{"formula": "SrGa3Ge", "sg": "I4mm", "xc": "PBEsol", "density [g/cm³]": 5.81, "states at Fermi level [per eV per atom]": 0.26}
{"formula": "monoclinic GeSi2O6", "sg": "P21, #4", "xc": "r²SCAN", "magnetic moment [μB per atom]": 0.0}
{"formula": "tetragonal Sc2FeH2", "sg": "I4/mmm, #139", "xc": "r2SCAN, from the Fermi surface", "mean plasma frequency [eV]": 3.46}
{"formula": "tetragonal W2Si", "sg": "I4/mcm, #140", "xc": "isotropic Eliashberg theory in PBEsol", "superconducting temperature by isotropic Eliashberg theory [K]": 2.1}